Computed values

1. orthorhombic Hf0.5Zr0.5O2 sandwiched between W(001) electrodes with 6.0 additional O atoms/nm², Zr atom (bonded to 6 O at 2.07 to 2.25 Å and 1 F at 2.13 Å; bonded to the added F; 2.8 Å into the orthorhombic Hf0.5Zr0.5O2 from the electrode's outer plane that the polarization points towards) at F on O's site (2.4 Å into the orthorhombic Hf0.5Zr0.5O2 from the electrode's outer plane that the polarization points towards) in a stack: PBEsol ΔSCF on r2SCAN geometries (remark: atoms' shifts narrowly missed their lab check; one small model of the interface; the stack has a lower, rebuilt form; a final state screened by an electron from the metal, up to 1 eV under the poorly screened one; the oxide's binding energies are probably too high) ΔBE (Zr 3d, Fermi-referenced solid minus vacuum-referenced ZrF4 gas) -9.59 eV